With r2SCAN+rVV10, we obtain for interstitial Ti in zinc-blende InP (F-43m) a nearest-neighbour distance dNN of Ti (neighbour: P), charge +3 of 2.45 Å, a nearest-neighbour distance dNN of Ti (neighbour: P), charge +2 of 2.46 Å and a nearest-neighbour distance dNN of Ti (neighbour: In), charge +1 of 2.76 Å.
With harmonic transition-state theory on rev-vdW-DF2, we obtain for the elementary step CH₃CH₂I* → CH₂CH₂I* + H* on EtCp-covered Ru(0001) (1.9 EtCp nm⁻²) (1.59 nm² cell) (remark: this method missed its lab check on clean surfaces' barriers; any barrier to entering the layer is left out; the saddle is mainly another motion than the bond's breaking; may be too fast, as any rise to the separated fragments isn't counted; a reactant or product has no intact minimum; further bonds break past the saddle) a log10 of the reactive uptake coefficient at 300 °C, excluding site blocking by the layer of 0.0.
With r2SCAN+rVV10 with PBEsol's Born charges and ε∞, we obtain for the anatase polymorph of TiO₂ with substitution of 2 Ti by In and 2 O by F in every 8 formula units (lowest arrangement found, stress-free, space group P-421m, the ideal anatase cell's axes a ≤ b, single domain at 0 K and fixed strain) (remark: this method missed its lab check) a relative permittivity εr in the b direction from the D–E chord between ±1 MV/cm of 47.3, an induced polarisation along the b axis at 1 MV/cm of 4.10 μC/cm² and an energy storage density at 1 MV/cm along b of 2.03 J/cm³.
With PBE0-D3(BJ)//ωB97X-D3(BJ), we obtain for the gas-phase dissociative ionization e⁻ + CH2FCF2 → CF2⁺ + CH2F + 2 e⁻ (parent molecule: 1,1,2-trifluoroethyl radical) (remark: not checked against measurements) a 0 K thermochemical threshold energy of 13.75 eV.
With ωB97M-V/SMD//B3LYP-D4, we obtain for the first intermediate in the aqueous cleavage of the Ge-Si bond of GeH(SiH3)F-SiH3 (a cluster model of SiGe) by OH⁻ (3 further explicit waters, etchant at 1 mol/L, associative path; at this point: adduct) a Wiberg index of the scissile Ge–Si bond to the leaving group of 0.97, a central Ge atomic charge (IAO) of 0.50 e, an IAO charge on the leaving Si of 0.43 e and a WBI of the newly formed Ge–O bond of 0.56.
Calculations on the reaction AlH(Me-amd)* → Al(Me-amd)* + H* on Ir(111) (Me-amd: N,N'-dimethylacetamidinate) with harmonic transition-state theory on optB88-vdW//rev-vdW-DF2 (remark: the same calculation in rev-vdW-DF2 missed its lab check on barriers; a bond is so stretched that an adsorbate may be little more than its pieces) yield a log10(kf/s⁻¹) at 200 °C of 11.5, a log10(kf/s⁻¹) at 300 °C of 11.8 and a log10(kf/s⁻¹) at 400 °C of 12.1.
With r2SCAN+rVV10, we obtain for polar o-HfO₂ co-doped on the cation sublattice with Lu (6.25%) and Nb (6.25%) (stress-free, one quasi-random Hf28Lu2Nb2O64 cell, uniform polarization reversal through the tetragonal structure) an average anion displacement during polarization switching, measured against the cations of 0.572 Å and an effective charge per anion over the polarisation reversal path of -1.96 e.
Calculations on hydrolytic cleavage of the silicon–oxygen bond of the SiO₂ model compound Si(OH)F₂-OSiH₃ facilitated by aqueous H₃PO₄ (3 further explicit waters, etchant at 1 mol/L, associative path) with DLPNO-CCSD(T)/CBS//B3LYP-D4 plus ωB97M-V/SMD solvation (remark: this method missed its lab check) yield an effective activation Gibbs energy at 25 °C (maximum rise above the lowest preceding minimum, reactants included) of 73.1 kJ/mol and a log10 of the Eyring rate constant per bond (s⁻¹) at 25 °C and 1 M etchant of 0.0.